K2Zn3O4 [C2/c], S at the O position (S_O) (site 1 of 2), 1 in every 16 substituted by DFT (LDA) (remark: doubtful: it includes the strain energy of another functional's geometry) -> substitution energy 1.89 eV
CaAl2Te4 [P4/nbm] by GAM -> calculated band gap 1.27 eV